Simulation summary

crystal & method & remark & shortest distance to an P atom at the most stable adsorption site [Å] & adsorption height at the most stable site, measured from the clean surface's topmost atom [Å] & net Bader charge at the lowest-energy adsorption site [e] & abs(m$_{s}$) of the adatom from Hirshfeld partitioning, lowest-energy adsorption site [μB] \\
\hline
single iron adatom on a bare InP(110) surface & r²SCAN+rVV10 & the adatom is metastable, as it's lower once it enters or rearranges the surface; it lies within the top layers, so is no ordinary adatom; functionals disagree on its spin & 2.31 & -0.34 & 0.55 & 3.15 \\